Computed values

When K2TlInBr4 [P2/m] is calculated with GGA-PBEsol, the average volume per atom is 35.2 Å³/atom.

When Re2MoS3Se2Te [Cm] is calculated with r2SCAN+D3(BJ), the average volume per atom is 20.2 Å³/atom.